Q: What does HSE06 give for a (010)-oriented AlSr2GeAs surface (P2_1/m) (d_slab = 12.8 Å)?
A: The calculated band gap is 0.7 eV.

Task: estimate the HSE06+D3(BJ) result for AuTeH (P-1).
Answer: density of states within about 0.4 eV of the Fermi level 0.098 states/eV per atom

Task: estimate the HISS result for the (100) surface of CaRhSi (P4/nmm) (6.1 Å film) (remark: doubtful: it includes the strain energy of another functional's geometry).
Answer: surface energy 1.3 J/m2

Task: estimate the PET-OMat-S (machine-learned potential) result for a neutral Cs interstitial in CuPdCs2Cl6 (I4/mmm) (supercell size: 30 atoms, reference: pure elements).
Answer: defect formation energy -0.6 eV

Task: estimate the HSE06 result for a neutral Hf vacancy in Ti2Hf2C3N (R-3m) (32-atom supercell).
Answer: density of states within about 0.4 eV of the Fermi level 0.192 states/eV per atom

Task: estimate the HSE06 result for a (110)-oriented CuKH2 surface (C2/m) (d_slab = 8.3 Å).
Answer: calculated band gap 2.7 eV

Q: What does rVV10 give for Sb6SSe3Te5 (Cm)?
A: The energy of formation is -0.2 eV/atom.

Q: What does r2SCAN give for a (001)-oriented Ga2Y4N surface (I4/mmm) (d_slab = 14.8 Å)?
A: The surface energy is 0.8 J/m2.

Q: What does PBEsol give for a neutral Nb vacancy in Heusler SnNi2Nb (32-atom supercell) (remark: doubtful)?
A: The density of states within about 0.4 eV of the Fermi level is 0.605 states/eV per atom.

Q: What does PBEsol give for a neutral Ru vacancy (11-fold site) in Ru6ZrP4 (P-6m2) (supercell size: 33 atoms, reference: pure elements)?
A: The defect formation energy is 1.7 eV.

Q: What does HSE06 give for Cs2GeBr3Cl2I (Cm)?
A: The mean electron mass is 0.50 m_e.

Q: What does r²SCAN+SOC give for a La atom occupying an Y lattice site (site 2 of 3) in InSc2Y3N6 (Cm) (1/6 substitution)?
A: The calculated widest gap near the Fermi level is 1.033 eV and the calculated gap between filled and empty levels is 1.033 eV.

Task: estimate the LDA result for a (101)-oriented Sr2SbBr surface (I4_1/amd) (d_slab = 17.5 Å).
Answer: ionization energy 3.3 eV

Q: What does HSE06 give for a (10-10)-oriented AgAu3Pd3 surface (P6_3/m) (d_slab = 12.9 Å)?
A: The calculated band gap is 0.0 eV.

Task: estimate the HSE06 result for Ti substituting for Al in B2 IrAl (Pm-3m) (1 in 16).
Answer: substitution energy 0.3 eV

Q: What does GAM give for N substituting for S in famatinite Cu3SbS4 (I-42m) (12.5% N)?
A: The density of states within about 0.4 eV of the Fermi level is 0.435 states/eV per atom.

Task: estimate the PET-MAD-S 1.6 (machine-learned potential) result for a neutral Hg vacancy in Tl2HgSiSe4 (I-42m) (32-atom cell, from the pure elements).
Answer: defect formation energy 1.7 eV

Task: estimate the PBEsol result for AlAgCo2 (P3m1).
Answer: energy of formation 0.1 eV/atom

Task: estimate the r2SCAN result for the (11-20) surface of GaB2P2Sb (P3m1) (3.6 Å film).
Answer: electron affinity 4.0 eV

Q: What does HSE06 give for a (11-20)-oriented NiCo3Ru2 surface (P3m1) (d_slab = 6.5 Å) (remark: doubtful: it includes the strain energy of another functional's geometry)?
A: The surface energy is 2.2 J/m2.

Task: estimate the OFR2 result for a (101)-oriented ZnNb4Si surface (P4/mcc) (d_slab = 7.8 Å) (remark: doubtful: it includes the strain energy of another functional's geometry).
Answer: surface energy 2.4 J/m2

Task: estimate the r²SCAN+SOC result for a neutral C vacancy (next to 5 Nb and 1 Ta) in ordered Ta0.5Nb0.5C (P4/nmm) (32-atom supercell).
Answer: density of states within about 0.4 eV of the Fermi level 0.310 states/eV per atom

Q: What does HSE06 give for Zn substituting for Al (site 3 of 4) in Ru5Rh2Al7 (P2/m) (1 in 14)?
A: The substitution energy is 2.1 eV.

Task: estimate the PBEsol result for a neutral Cr vacancy (8-fold site) in RuCr8 (I4/mmm) (27-atom simulation cell, Ru-rich chemical potentials).
Answer: defect formation energy 2.7 eV

Q: What does MS0 give for AgYSSe (P2_1)?
A: The energy of formation is -1.4 eV/atom.

Q: What does LDA give for IrMoZrHf (F-43m)?
A: The density of states within about 0.4 eV of the Fermi level is 0.713 states/eV per atom.

Q: What does mTASK give for a F atom occupying an O lattice site in Na2SO3 (P-3) (1/18 substitution)?
A: The net spin moment of the cell is 1.004 μB and the largest spin moment on one atom is 0.391 μB.

Task: estimate the r2SCAN result for a (10-10)-oriented Hg2U surface (P6/mmm) (d_slab = 17.6 Å).
Answer: density of states within about 0.2 eV of the Fermi level 0.775 states/eV per atom, spin polarisation near the Fermi level 39.50 % and largest spin moment on one atom 3.278 μB

Q: What does PBEsol give for a Mg atom occupying a Ti lattice site in Al4Ni2CoTi (P4/mmm) (1/4 substitution)?
A: The density of states within about 0.4 eV of the Fermi level is 0.542 states/eV per atom.

Task: estimate the LDA result for the (110) surface of VTc (Pm-3m) (10.6 Å film).
Answer: work function 4.9 eV

Q: What does PBEsol give for HgPbSn3Se5 (Cm)?
A: The energy of formation is -0.4 eV/atom.

Q: What does PBEsol give for a Sr atom occupying a Lu lattice site in CuLuO2 (P6_3/mmc) (1/8 substitution) (remark: doubtful)?
A: The substitution energy is 3.1 eV.